Formula  Space group  System  Functional  Surface formation energy [J/m²]
ZnRu4P2  Pnma  (201) surface plane  RPBE  1.53